formula; case; functional; remark; point-defect segregation energy from bulk Al3Sc (negative if exothermic) [eV]
diffusion of the Sc vacancy along the metastable form of the coincidence interface of Al3Sc(111) with N-terminated wurtzite AlN(000-1); near-coincidence 4:13 cell, rotated through 13.9°, AlN layer under 3.2% and 3.2% in-plane strain; PBEsol; "the same calculation in r2SCAN missed its lab check; an idealized interface; the clean interface may be only metastable"; -1.27
diffusion of the Al vacancy along the coincidence interface of Al3Sc(111) with O-terminated α-quartz SiO2(0001); near-coincidence 3:4 cell, rotated through 30°, SiO2 layer under 1.7% and 1.7% in-plane strain; RPBE; "the same calculation in r2SCAN missed its lab check; an idealized interface; a lower structure may exist"; -1.70
diffusion of the Sc self-interstitial along the Σ5 (310)[001] symmetric tilt grain boundary in L12 Al3Sc; -; RPBE; "not checked against measurements; the defect's lowest form includes an antisite, and might come apart"; -3.10
diffusion of the Al vacancy along the coincidence interface of Al3Sc(111) with Ti(0001); commensurate 1:4 supercell, rotated 0°, with Ti strained -1.6%/-1.6%; r²SCAN; "this method missed its lab check; an idealized interface"; 0.27
diffusion of the Sc vacancy along the coincidence interface of Al3Sc(111) with Ti-terminated TiN(111); near-coincidence 1:4 cell, rotated through 0°, TiN layer under -3.4% and -3.4% in-plane strain; PBEsol; "the same calculation in r2SCAN missed its lab check; an idealized interface"; 0.07